First-principles data

crystal & space group & method & remark & result \\
\hline
Cs$_{2}$OsO$_{4}$ (cesium osmium oxide) & No. 121 & DFT (PBEsol) & doubtful & hole effective mass (harmonic mean over directions) 8.719 m_0 \\
Al3GaS4F4 & P3m1 & rVV10 & - & hole effective mass (harmonic mean over directions) 1.883 m_0; polycrystalline shear modulus in the Voigt-Reuss-Hill approximation 19.15 GPa; Young's modulus E in the Hill approximation 48.82 GPa; elastic stiffness constant C$_{11}$ 96.48 GPa; elastic stiffness constant C$_{12}$ 32.74 GPa; elastic stiffness constant C$_{13}$ 17.63 GPa \\